DFT results

- AlCu3 (space group No. 59), substitutional nickel on the copper site (site 2 of 2), site fraction 1/24: HSE density of states within about 0.4 eV of the Fermi energy 0.252 states/eV per atom